Calculated properties

r2SCAN meta-GGA predicts that a Zn atom (bonded to 4 O; 3.58 Å from the defect) at an O vacancy holding two H (charge +2; as one H on metal and a hydroxyl; the missing O was bonded to 2 Ga and 1 Zn; nearest metals Ga at 1.8 Å, Ga at 1.9 Å, Zn at 2.5 Å, Zn at 3.9 Å and Ga at 3.9 Å) in amorphous InGaZnO4 (a-InGaZnO4) (remark: not checked against measurements; a learned potential made the glass; without the cell's charged background, about 0.2 eV higher per unit of positive charge; with the core hole its sign may differ) has an initial-state Zn 1s binding-energy shift (relative to its element's mean in the defect-free film) of 0.18 eV and an initial-state Zn 1s binding-energy shift (relative to the same atom without the defect) of 0.03 eV.